compound	space group	system	theory	remark	core-level In 3d binding-energy shift (relative to the same site in the perfect crystal) [eV]	core-level In 3d binding-energy shift (relative to the mean over In's sites in the perfect crystal) [eV]
indium gallium zinc oxide	P2/m, monoclinic	Zn-on-In antisite defect, Ga and Zn ordered in rows, charge -1, on the In site with 6 O at 2.15 to 2.21 Å, atom: In with 6 O at 2.16 to 2.24 Å, 3.2 Å from the defect	HSE06 ΔSCF on r2SCAN geometries	such values missed their lab check, which had only other elements	-0.38	-0.36